gas-phase dissociation MgH(tBu) → Mg(tBu) + H by r2SCAN-D4//ωB97X-D3(BJ) (remark: not checked against measurements) -> energy required to break the bond at T = 0 K 2.71 eV
gas-phase dissociation Ti(NMe2)(OH) → Ti(NMe2) + OH by CCSD(T)//ωB97X-D3(BJ) (remark: not checked against measurements; a ground state's spin is unsure) -> energy required to break the bond at T = 0 K 5.45 eV
gas-phase dissociation TaO(OMe)3 → Ta(OMe)3 + O by r2SCAN-D4//ωB97X-D3(BJ) (remark: not checked against measurements) -> energy required to break the bond at T = 0 K 8.17 eV
gas-phase dissociation MoO2(NEtMe) → MoO(NEtMe) + O by ωB97M-V//ωB97X-D3(BJ) (remark: not checked against measurements) -> energy required to break the bond at T = 0 K 6.48 eV
the gas-phase dissociation TiOF2 → TiF2 + O by B2GP-PLYP-D3(BJ)//ωB97X-D3(BJ) (remark: not checked against measurements) -> energy required to break the bond at T = 0 K 6.94 eV
Cl atom loss from gaseous Zn(GeH3)Cl to form Zn(GeH3) by B2GP-PLYP-D3(BJ)//ωB97X-D3(BJ) (remark: not checked against measurements) -> energy required to break the bond at T = 0 K 4.48 eV
gas-phase dissociation Ru(CO)4(PMe3) → Ru(CO)3(PMe3) + CO by PBE0-D3(BJ)//ωB97X-D3(BJ) (remark: not checked against measurements) -> energy required to break the bond at T = 0 K 1.61 eV
gas-phase dissociation AlMe2(NMe3) → AlMe2 + NMe3 by ωB97M-V//ωB97X-D3(BJ) (remark: not checked against measurements) -> energy required to break the bond at T = 0 K 0.96 eV
gas-phase dissociation SbH2(iPr) → SbH(iPr) + H by r2SCAN-D4//ωB97X-D3(BJ) (remark: not checked against measurements) -> energy required to break the bond at T = 0 K 2.73 eV
gas-phase dissociation Co(EtCp) → Co + EtCp by B2GP-PLYP-D3(BJ)//ωB97X-D3(BJ) (remark: not checked against measurements) -> energy required to break the bond at T = 0 K 2.87 eV
Y–I bond in gas-phase YI by B2GP-PLYP-D3(BJ)//ωB97X-D3(BJ) (remark: not checked against measurements; includes a large, rough spin-orbit shift; an atom's spin-orbit lowering may be too small) -> energy required to break the bond at T = 0 K 3.86 eV
gas-phase dissociation NHtBu → tBu + NH, parent molecule: tert-butylaminyl radical by PBE0-D3(BJ)//ωB97X-D3(BJ) (remark: not checked against measurements) -> energy required to break the bond at T = 0 K 3.20 eV